Q: What does the study of a defect in DD-RSH-CAM (with r2SCAN's lattice and size correction) give for interstitial hydrogen (H_i) in WLi9N5 in I-4, No. 82?
A: The DD-RSH-CAM donor ionization energy of interstitial hydrogen (level below EC) is 1.36 eV, the acceptor charge transition level (CTL) of the defect above EV in DD-RSH-CAM is 3.41 eV, the deepest defect level from the nearest band edge (DD-RSH-CAM) is 1.36 eV and the ΔE_form(H_i, q = +1, EF = E_VBM) from DD-RSH-CAM with a H2(g) reservoir is -2.42 eV.